We ran HSE06-D3(BJ) on r2SCAN+rVV10 geometries on one CO molecule on free-standing monolayer h-BN with a triangular nine-atom hole (six B and three N) whose 9 rim atoms each carry one H (at the transition state for passing through) and found that its calculated E_gap(Γ) for a sheet supercell of 96 atoms is 4.17 eV.